HSE06@PBE run on CsRbO (F-43m, no. 216), under biaxial strain of -1% in the (001) plane finished: calculated band-gap energy = 3.14 eV
GGA-PBE run on Pt6PbSi2 (P-6, no. 174) finished: calculated band-gap energy = 0.00 eV